Calculated properties

Zr3Ta4C7 [C2/m] / PBEsol / electronic density of states near the Fermi level (within about 0.4 eV): 0.271 states/eV per atom
orthorhombic CsO4I [Pnma], (001) surface plane, 14.4 Å film / r2SCAN / surface energy: 0.12 J/m^2
Ru4Co5 intermetallic [I4/mmm] / PBEsol / average volume per atom: 11.5 Å3/atom
LaIr6Sn4 intermetallic [P-6m2], neutral Ar at an interstitial site (Ar(i)), 33-atom cell / PBEsol / electronic density of states near the Fermi level (within about 0.4 eV): 0.506 states/eV per atom
Cd2SnBr6 (cadmium tin bromide) [C2/m], In replacing Cd (In(Cd)), 1 in 8 / PET-OMat-S+D3(BJ) (machine-learned potential) / energy of substitution: 0.72 eV
Sc2Al intermetallic [P63/mmc], Zn replacing Al (Zn(Al)), 1 in 12 / r2SCAN / electronic density of states near the Fermi level (within about 0.4 eV): 0.988 states/eV per atom
CdZnGeO4 [Cm], neutral vacant Ge site (Va(Ge)) (6-fold site), 28-atom cell / r²SCAN+rVV10 / net spin magnetic moment per cell: 4 Bohr magnetons / largest local spin magnetic moment μ_spin: 0.830 Bohr magnetons
HfTa2NbC4 (hafnium tantalum niobium carbide) [R3m] / LDA / electronic density of states near the Fermi level (within about 0.2 eV): 0.297 states/eV per atom
MnFe3Co2SnSi [P-4m2] / PBEsol+DMFT / largest local d moment surviving at long times in the paramagnet: 2.838 Bohr magnetons / maximum equal-time d-shell moment: 3.150 Bohr magnetons
ScAlV2O8 [I-4m2] / M06-SX / calculated electronic band gap: 4.81 eV
KSrSb [P63/mmc] / r²SCAN+SOC / me*: 0.33 m_0
Ni3Ga7 [Im-3m], neutral Ni vacancy, 40-atom cell, Ga-rich / HSE06 (remark: doubtful: it includes the strain energy of another functional's geometry) / ΔEf: 0.36 eV
RbAuS2 (rubidium gold sulfide) [Cmcm], (100) surface plane, 8.5 Å film / HSE06 / calculated electronic band gap: 1.43 eV
Ti4VGe3 (titanium vanadium germanide) [I4/mcm], (101) surface plane, 8.8 Å film / HSE12s / electronic density of states near the Fermi level (within about 0.2 eV): 0.573 states/eV per atom
Ga2Al3BAs6 [Pm], Pb replacing Ga (Pb(Ga)) (site 2 of 2), 1 in 4 / optB86b-vdW (remark: doubtful: it includes the strain energy of another functional's geometry) / energy of substitution: 1.83 eV
cubic GaSb, As replacing Ga (As(Ga)), 1 in 16 / HSE06 / calculated widest gap in the density of states around EF: 0.334 eV / calculated gap between the highest occupied and lowest unoccupied levels: 0.334 eV [measured: undoped GaSb (sphalerite, F-43m): band gap = 0.72 eV (at Γ)]
MoSi2 (molybdenum silicide), thin (101)-oriented layer, about 12 Å thick, with Al for the outermost Si / PBEsol+SOC / work function φ: 4.40 eV
antifluorite Li2O, As replacing O (As(O)), 1 in 16 / WC / net spin magnetic moment per cell: 1 Bohr magnetons / largest local spin magnetic moment μ_spin: 0.257 Bohr magnetons
CdZn3Te4 [R3m], neutral Cd-on-Te antisite (site 4 of 4), 32-atom cell / AM05 / calculated gap between the highest occupied and lowest unoccupied levels: 0.066 eV
MgLaAu2Zn2 intermetallic [P-3m1], (11-20) surface plane, 8.9 Å film / PET-MAD-S 1.6 (machine-learned potential) / surface energy: 1.12 J/m^2
RuIr5 [Cmmm], (100) surface, 5.7 Å film / PBEsol / surface energy: 3.40 J/m^2
SrSnF6 (strontium tin fluoride) [Fm-3m], (001) surface plane, 8.7 Å film / SCAN+rVV10 / conduction band minimum below the vacuum level: 3.47 eV
MgHfPtZn intermetallic [F-43m], Al replacing Pt (Al(Pt)), 25% Al / sX-LDA / electronic density of states near the Fermi level (within about 0.4 eV): 0.306 states/eV per atom
Ir4Rh5Ni intermetallic [P4/mmm] / PBEsol / average volume per atom: 13.4 Å3/atom